First-principles data

| Compound | Symmetry | Method | Volume [Å³/atom] |
|---|---|---|---|
| CeO₆TiV₂ | P1, no. 1 | r2SCAN+U | 11.7 |
| Cu₂Ga₇Y₃ | Cmmm, no. 65 | r2SCAN | 18.6 |
| Gd2ZnPo2O6(SO4)2 | P-1 | r2SCAN | 13.8 |
| FeInO₆Te | P4₂nm, no. 102 | r2SCAN+U | 11.6 |
| MnMoNbW | F4̄3m, no. 216 | r2SCAN | 15.0 |
| Cu₂Pd₅Sn | I4/mmm, no. 139 | r2SCAN | 14.8 |
| CoMg₆NiO₈ | P4/mmm, no. 123 | r2SCAN+U | 9.3 |
| Mg₂N₆Nb₃Zr | C2/m, no. 12 | r2SCAN | 10.7 |